Simulation summary

* Cu(110)/Ag₂GeS₃(100) Schottky contact: r2SCAN+rVV10 with HSE06 band edges (remark: this method failed a lab check: a barrier's change between two metals on one substrate) electron barrier 0.56 eV, hole barrier 1.06 eV
* Au(111) on V2C(110) (ζ-Fe2N structure): r2SCAN+rVV10 work of separation 3.08 J/m², work of adhesion (at most twice the metal's surface energy) 2.45 J/m², contact angle 0 degrees, spacing 1.80 Å
* P63mc GaN(11-20) on P21 HfZrO4(10-2) [ferroelectric hafnia (210)]: r2SCAN+rVV10 work of separation 1.62 J/m², shortest distance across 1.90 Å, interface dipole 0.70 eV
* I4/mmm Mn2Au(110) on P-3m1 PdTe2(0001): r2SCAN+rVV10 work of separation 1.54 J/m², shortest distance across 2.65 Å, contact potential -0.12 eV
* IrGe(001)/Ge₂ON₂(110) junction: r2SCAN+rVV10 shortest distance across 1.80 Å, interface dipole -0.51 eV
* PtSn(101̄1)/LaBr₃(101̄0) junction: r2SCAN+rVV10 (remark: this method failed a lab check: work of separation) work of separation 0.45 J/m²
* Ba3Co on amorphous HfO2: r2SCAN (remark: a learned potential made the glass) work function of the parted electrode 2.366 eV
* Pnma CaZrO3(010) on P4/mmm TiAl(110): r2SCAN+rVV10 (remark: it rests on a soft mode; this method missed its lab check) static permittivity of the film along the normal 47.4